Q: What does DFT (r2SCAN) give for Ir?
A: The superconducting temperature at other mu star (0.10) is 1.2 K and the superconducting temperature at other mu star (0.16) is 0.22 K.

Q: What does r²SCAN+SOC give for electrons in NH4La(SO4)2 (P21/m) (remark: The electrons are so heavy that they may hop rather than move in bands, which the calculation assumes)?
A: The highest power factor over relaxation time (300 K) is 0.61 ×10¹⁰ W/(m K² s), the highest power factor over relaxation time (600 K) is 0.39 ×10¹⁰ W/(m K² s) and the highest power factor over relaxation time (900 K) is 0.31 ×10¹⁰ W/(m K² s).